Computed values

According to r2SCAN, wurtzite GaN with 33.3% Zn and 16.7% Nb on the cation sublattice (fully relaxed, one Ga₂₄Zn₁₆Nb₈N₄₈ SQS, lowest unconstrained polarization switching pathway found for 48 f.u.) (remark: not checked against measurements) has a switching barrier of 52.9 meV per formula unit. At the r2SCAN level, vacancy-compensated Yb-doped Pca2₁ Hf₀.₅Zr₀.₅O₂, Yb on 6.25% of cation sites and vacancies on 1.56% of O sites (zero external stress, single Hf₁₅Zr₁₅Yb₂O₆₃ SQS cell, concerted ferroelectric switching by O migration across the cation layers via Pbcm) (remark: not checked against measurements) shows a switching barrier of 161.4 meV per formula unit, an energy of the reversed state relative to the start, with the dopants left in place of 3.3 meV per formula unit and a spontaneous polarization (half the charge switched along c) of 67.6 μC/cm². At the r2SCAN level, wurtzite AlN carrying Be on the cation sublattice at 2.08% site occupancy and O on the anion sublattice at 2.08% site occupancy (stress-free, single Al₄₇BeN₄₇O special quasirandom structure, collective polarization reversal through the hexagonal-BN-like intermediate) (remark: not checked against measurements) shows a switching barrier of 234.6 meV per formula unit, an energy of the reversed state relative to the start, with the dopants left in place of 0.0 meV per formula unit and a spontaneous polarization (half the charge switched along c) of 134.4 μC/cm². At the r2SCAN+rVV10 level, polar orthorhombic (Pca21) Hf0.5Zr0.5O2 with Fe on 18.8% of the cation sites and compensating vacancies on 4.69% of the O sites (stress-free, one quasi-random Hf13Zr13Fe6O61 cell, uniform polarization reversal with oxygen crossing the cation planes, through Pbcm) (remark: not checked against measurements; an electronic state is unsure) shows a switching barrier of 137.1 meV per formula unit, an energy of the reversed state relative to the start, with the dopants left in place of 34.4 meV per formula unit and a spontaneous polarization (half the charge switched along c) of 72.4 μC/cm². At the PBEsol level, vacancy-compensated Ca-doped Pca2₁ Hf₀.₅Zr₀.₅O₂, Ca on 3.12% of cation sites and vacancies on 1.56% of O sites (uniform switching through the tetragonal structure, (001) film, ε_biax = 0%, one quasirandom Zr₁₆Hf₁₅CaO₆₃ cell) (remark: not checked against measurements) shows a switching barrier of 48.0 meV per formula unit, an energy of the reversed state relative to the start, with the dopants left in place of 15.7 meV per formula unit and a spontaneous polarization (half the charge switched along c) of 49.6 μC/cm². According to r2SCAN, wurtzite AlN with 16.7% Ca and 8.33% V on the cation sublattice (stress-free, single Al₃₆Ca₈V₄N₄₈ special quasirandom structure, collective polarization reversal through the hexagonal-BN-like intermediate) (remark: not checked against measurements) has a switching barrier of 239.8 meV per formula unit, an energy of the reversed state relative to the start, with the dopants left in place of 19.0 meV per formula unit and a spontaneous polarization (half the charge switched along c) of 126.3 μC/cm². According to LDA, wurtzite AlN with Mg on 16.7% of the cation sites and Ta on 8.33% of the cation sites ((0001) film at -2% biaxial strain, one quasi-random Al36Mg8Ta4N48 cell, uniform polarization reversal through the layered hexagonal structure) (remark: not checked against measurements) has a switching barrier of 444.3 meV per formula unit, an energy of the reversed state relative to the start, with the dopants left in place of 6.3 meV per formula unit and a spontaneous polarization (half the charge switched along c) of 138.7 μC/cm². At the PBEsol level, wurtzite-type AlN with scandium substituted on 16.7% of the cation sites ((0001) film, equibiaxial strain +1%, one SQS realization (Al₄₀Sc₈N₄₈), lowest unconstrained path found for polarization switching in 48 f.u.) (remark: not checked against measurements) shows a switching barrier of 71.6 meV per formula unit. At the r2SCAN+rVV10 level, wurtzite GaN with Dy on 8.33% of the cation sites (stress-free, one quasi-random Ga44Dy4N48 cell, uniform polarization reversal through the layered hexagonal structure) (remark: not checked against measurements) shows a switching barrier of 419.6 meV per formula unit, an energy of the reversed state relative to the start, with the dopants left in place of 0.4 meV per formula unit and a spontaneous polarization (half the charge switched along c) of 127.5 μC/cm². According to LDA, vacancy-compensated Sr-doped Pca2₁ ZrO₂, Sr on 3.12% of cation sites and vacancies on 1.56% of O sites ((111) film, equibiaxial strain +3%, one SQS realization (Zr₃₁SrO₆₃), lowest unconstrained path found for polarization switching in 32 f.u.) (remark: not checked against measurements) has a switching barrier of 11.6 meV per formula unit. At the PBEsol level, polar o-Hf₀.₅Zr₀.₅O₂ co-doped with cation-site Y (6.25%) and anion-site F (3.12%) (cell relaxed to zero stress, single Hf₁₅Zr₁₅Y₂O₆₂F₂ SQS, all units switched together via the tetragonal structure) (remark: not checked against measurements) shows a switching barrier of 57.5 meV per formula unit, an energy of the reversed state relative to the start, with the dopants left in place of 11.3 meV per formula unit and a spontaneous polarization (half the charge switched along c) of 50.7 μC/cm². At the LDA level, wurtzite GaN with Mg on 25% of the cation sites and Si on 25% of the cation sites (stress-free, one quasi-random Ga24Mg12Si12N48 cell, uniform polarization reversal through the layered hexagonal structure) (remark: not checked against measurements) shows a switching barrier of 377.4 meV per formula unit, an energy of the reversed state relative to the start, with the dopants left in place of 18.0 meV per formula unit and a spontaneous polarization (half the charge switched along c) of 135.7 μC/cm².